Co₂AlSi₂ (011̄1)/PbS (100) interface by r²SCAN+rVV10 with HSE06 band edges (remark: this method failed a lab check: a barrier's change between two metals on one substrate) => Φ_Bp 0.360 eV